DFT results

* monoclinic gallium oxide, Li_{Ga}–S_{O} center, charge -2, on the O site with 3 Ga at 1.84 to 1.94 Å and the Ga site with 4 O at 1.84 to 1.87 Å, atom: Li with 3 O at 1.82 to 1.87 Å and 1 S at 2.27 Å, part of the defect: r2SCAN Bader charge of Li (ground state) 0.83 e